Simulation summary

## CsTlSnSe2 in C2/m, no. 12
r²SCAN+rVV10 shifted to the HSE06 gap results
n∞: 2.59
high-frequency dielectric constant: 6.70
n at 589 nm: 2.81
long-wavelength refractive-index anisotropy: 0.136
birefringence at 589 nm: 0.099
threshold energy for direct absorption of 1 per micrometer: 1.54 eV

## Ti4VO8 in P1
r²SCAN+U shifted to the HSE06 gap results
n∞: 2.64
high-frequency dielectric constant: 6.98
n at 589 nm: 3.06
long-wavelength refractive-index anisotropy: 0.450
birefringence at 589 nm: 0.925
threshold energy for direct absorption of 1 per micrometer: 1.44 eV

## BiMg2O2(PO4) in Pnma, no. 62
r²SCAN shifted to the HSE06 gap + spin-orbit coupling results
n∞: 1.85
high-frequency dielectric constant: 3.42
n at 589 nm: 1.89
long-wavelength refractive-index anisotropy: 0.083
birefringence at 589 nm: 0.097
Abbe no.: 33

## K4Sc3GaO8 in R-3m, no. 166
r²SCAN shifted to the HSE06 gap results
n∞: 1.86
high-frequency dielectric constant: 3.45
n at 589 nm: 1.89
long-wavelength refractive-index anisotropy: 0.083
birefringence at 589 nm: 0.091
Abbe no.: 40

## C5H5AgO4 in C2/c
r²SCAN+rVV10 shifted to the HSE06 gap results
n∞: 1.68
high-frequency dielectric constant: 2.81
n at 589 nm: 1.70
long-wavelength refractive-index anisotropy: 0.122
birefringence at 589 nm: 0.132
Abbe no.: 44

## KBaSeBr in P4/mmm
r²SCAN+rVV10 shifted to the HSE06 gap results
n∞: 1.93
high-frequency dielectric constant: 3.72
n at 589 nm: 2.01
long-wavelength refractive-index anisotropy: 0.102
birefringence at 589 nm: 0.135
Abbe no.: 15

## Mn2AtBr3 in P-3m1
r²SCAN+U+rVV10 shifted to the HSE06 gap results
n∞: 2.06
high-frequency dielectric constant: 4.23
n at 589 nm: 2.12
long-wavelength refractive-index anisotropy: 0.033
birefringence at 589 nm: 0.038
Abbe no.: 22

## CsI4 in P2_1/c, no. 14
r²SCAN+rVV10 shifted to the HSE06 gap results
n∞: 2.43
high-frequency dielectric constant: 5.91
n at 589 nm: 2.91
long-wavelength refractive-index anisotropy: 0.911
birefringence at 589 nm: 1.503
threshold energy for direct absorption of 1 per micrometer: 2.53 eV

## Ba2MgSe3 in Pnma, no. 62
r²SCAN+rVV10 shifted to the HSE06 gap results
n∞: 2.24
high-frequency dielectric constant: 5.03
n at 589 nm: 2.36
long-wavelength refractive-index anisotropy: 0.003
birefringence at 589 nm: 0.001
Abbe no.: 15

## Ba2BiSbS5 in Cmc2_1, no. 36
r²SCAN+rVV10 shifted to the HSE06 gap results
n∞: 2.92
high-frequency dielectric constant: 8.54
n at 589 nm: 3.76
long-wavelength refractive-index anisotropy: 0.144
birefringence at 589 nm: 0.415
threshold energy for direct absorption of 1 per micrometer: 1.73 eV

## CsRbNaAs in P-3m1, no. 164
r²SCAN+rVV10 shifted to the HSE06 gap results
n∞: 2.61
high-frequency dielectric constant: 6.79
n at 589 nm: 3.00
long-wavelength refractive-index anisotropy: 0.074
birefringence at 589 nm: 0.061
threshold energy for direct absorption of 1 per micrometer: 1.12 eV

## KLiPtBr6 in P312
r²SCAN+rVV10 shifted to the HSE06 gap results
n∞: 2.05
high-frequency dielectric constant: 4.19
n at 589 nm: 2.21
long-wavelength refractive-index anisotropy: 0.067
birefringence at 589 nm: 0.112
Abbe no.: 6.2

## CdZnTe2 in R3m
r²SCAN+rVV10 shifted to the HSE06 gap results
n∞: 2.71
high-frequency dielectric constant: 7.36
n at 589 nm: 3.03
long-wavelength refractive-index anisotropy: 0.023
birefringence at 589 nm: 0.077
threshold energy for direct absorption of 1 per micrometer: 1.78 eV

## NaCu2AuCl8 in P2/m
r²SCAN+rVV10 shifted to the HSE06 gap results
n∞: 2.05
high-frequency dielectric constant: 4.21
n at 589 nm: 2.24
long-wavelength refractive-index anisotropy: 0.374
birefringence at 589 nm: 0.567
threshold energy for direct absorption of 1 per micrometer: 2.60 eV

## BiTeCl in P3m1, no. 156
r²SCAN shifted to the HSE06 gap + spin-orbit coupling results
n∞: 3.28
high-frequency dielectric constant: 10.8
n at 589 nm: 3.46
long-wavelength refractive-index anisotropy: 0.657
birefringence at 589 nm: 0.420
threshold energy for direct absorption of 1 per micrometer: 1.01 eV

## AgN2HO6 in C2/c, no. 15
r²SCAN+rVV10 shifted to the HSE06 gap results
n∞: 1.75
high-frequency dielectric constant: 3.07
n at 589 nm: 1.79
long-wavelength refractive-index anisotropy: 0.323
birefringence at 589 nm: 0.353
Abbe no.: 29

## La3MoO6 in R-3, no. 148
r²SCAN+U shifted to the HSE06 gap results
n∞: 2.11
high-frequency dielectric constant: 4.46
n at 589 nm: 2.18
long-wavelength refractive-index anisotropy: 0.031
birefringence at 589 nm: 0.037
Abbe no.: 20

## C16H14IN5 in P21
r²SCAN+rVV10 shifted to the HSE06 gap results
n∞: 1.77
high-frequency dielectric constant: 3.14
n at 589 nm: 1.81
long-wavelength refractive-index anisotropy: 0.172
birefringence at 589 nm: 0.192
Abbe no.: 27

## Na3CuO3 in P4_2/mnm, no. 136
r²SCAN shifted to the HSE06 gap results
n∞: 1.99
high-frequency dielectric constant: 3.94
n at 589 nm: 2.19
long-wavelength refractive-index anisotropy: 0.512
birefringence at 589 nm: 0.733
Abbe no.: 3.9

## tetragonal Ru2Si3
r²SCAN shifted to the HSE06 gap results
n∞: 4.26
high-frequency dielectric constant: 18.1
n at 589 nm: 5.42
long-wavelength refractive-index anisotropy: 0.151
birefringence at 589 nm: 0.333
threshold energy for direct absorption of 1 per micrometer: 1.61 eV

## BiF3 in P-3c1
r²SCAN shifted to the HSE06 gap results
n∞: 1.88
high-frequency dielectric constant: 3.52
n at 589 nm: 1.91
long-wavelength refractive-index anisotropy: 0.009
birefringence at 589 nm: 0.010
Abbe no.: 42
experiment: BiF3 (cubic, Fm-3m): refractive index 1.74 (at 589 nm)

## V2OF5 in C2, no. 5
r²SCAN+U shifted to the HSE06 gap results
n∞: 1.83
high-frequency dielectric constant: 3.35
n at 589 nm: 1.95
long-wavelength refractive-index anisotropy: 0.312
birefringence at 589 nm: 0.408
Abbe no.: 6.8

## K2Ca2BiSb in P4mm, no. 99
r²SCAN+rVV10 shifted to the HSE06 gap results
n∞: 2.55
high-frequency dielectric constant: 6.50
n at 589 nm: 3.24
long-wavelength refractive-index anisotropy: 0.038
birefringence at 589 nm: 0.104
threshold energy for direct absorption of 1 per micrometer: 2.01 eV

## HfP2S6 in Fdd2
r²SCAN+rVV10 shifted to the HSE06 gap results
n∞: 2.30
high-frequency dielectric constant: 5.27
n at 589 nm: 2.43
long-wavelength refractive-index anisotropy: 0.199
birefringence at 589 nm: 0.248
Abbe no.: 12